MoTe8V2W (P3m1), neutral vanadium monovacancy (v_V) (site 1 of 2), 48-atom cell; DFT-HSE06 (remark: doubtful: the moment doesn't fit the electron count, so bands are partly filled on this k-mesh); calculated HOMO-LUMO energy gap ΔE_HL: 0.000 eV; net spin magnetic moment per cell: 5.5 μB; max. atomic spin moment m_s: 1.412 μB
ordered CdS0.5Te0.5 (R3m), neutral copper interstitial (Cu_i), 48-atom cell; DFT-PBEsol; calculated HOMO-LUMO energy gap ΔE_HL: 0.000 eV
ordered Sn0.5Si0.125Ge0.375 (Pm), neutral germanium monovacancy (V_Ge) (next to 1 Si and 3 Sn), 32-atom cell; DFT-r2SCAN; calculated HOMO-LUMO energy gap ΔE_HL: 0.000 eV
As5Ga5InSb (Pm), neutral gallium monovacancy (V_Ga) (site 2 of 5), 24-atom cell; SCAN+rVV10; calculated HOMO-LUMO energy gap ΔE_HL: 0.000 eV
Al2Ba2CaP4 (P-1), calcium-site lutetium (Lu_Ca), 1 in 4; DFT-PBEsol; calculated HOMO-LUMO energy gap ΔE_HL: 0.000 eV
HgS (P42/mnm), neutral sulfur antisite on the mercury site (S_Hg), 32-atom cell; DFT-HSE06; calculated HOMO-LUMO energy gap ΔE_HL: 0.366 eV
C7GeSi8 (Amm2); r2SCAN+rVV10; calculated HOMO-LUMO energy gap ΔE_HL: 0.127 eV
ordered Sn0.125Ge0.75Si0.125 (Pm), tin-site indium (In_Sn), 1 in 4; DFT-PBEsol; calculated HOMO-LUMO energy gap ΔE_HL: 0.000 eV
ordered Sn0.125Si0.875C (Fmm2), silicon-site indium (In_Si) (site 1 of 3), 1 in 14; DD-RSH-CAM; calculated HOMO-LUMO energy gap ΔE_HL: 0.000 eV
titanite-type CaGe2O5 (C2/c), calcium-site potassium (K_Ca), 1 in 4; r2SCAN+D3(BJ)-ATM; calculated HOMO-LUMO energy gap ΔE_HL: 0.539 eV
CuInAl4O8 (F-43m); DFT-HSE06; calculated HOMO-LUMO energy gap ΔE_HL: 1.630 eV
In3As2Sb (Pmm2), neutral Sb-on-In antisite (site 3 of 4), 24-atom cell; DFT-PBEsol; calculated HOMO-LUMO energy gap ΔE_HL: 0.000 eV